Simulation summary

We ran r²SCAN on L12 In3Th and found that its energy given off on taking up solid Al is 0.00 eV per Al atom and its mass that the first step takes up as Al is 0.0 %.
When La5Si3Br (#193) is calculated with r2SCAN+rVV10 (remark: the crystal is unstable), the energy given off on taking up solid Al is 1.52 eV per Al atom.
We ran r²SCAN on Y2Cu3Ga (Fmmm) (remark: the crystal is unstable) and found that its energy given off on taking up solid Al is 1.11 eV per Al atom.
We ran r²SCAN on Zr3MgN (#221) (species: Al, start: crystal) (remark: the crystal is unstable) and found that its energy given off on taking up solid Al is 1.46 eV per Al atom.
We ran r²SCAN on NiDyGe2 (#71) (remark: the crystal is unstable) and found that its energy given off on taking up solid Al is 0.54 eV per Al atom.
We ran r²SCAN on CoSn-type InNi and found that its energy given off on taking up solid Al is 1.13 eV per Al atom and its mass that the first step takes up as Al is 5.2 %.
We ran r²SCAN on Ga3Y (#221) (remark: the crystal is unstable) and found that its energy given off on taking up solid Al is 0.02 eV per Al atom.
We ran r²SCAN on In2Zr (#141) and found that its energy given off on taking up solid Al is 0.45 eV per Al atom and its mass that the first step takes up as Al is 3.4 %.
When InHf3B4 (#187) is calculated with r²SCAN (remark: the crystal is unstable), the energy given off on taking up solid Al is 0.55 eV per Al atom.
We ran r²SCAN on Nb2CS MAX phase (remark: the crystal is unstable) and found that its energy given off on taking up solid Al is 0.88 eV per Al atom.
When DyNi2Si (Pnma) is calculated with r²SCAN, the energy given off on taking up solid Al is 0.97 eV per Al atom and the mass that the first step takes up as Al is 4.9 %.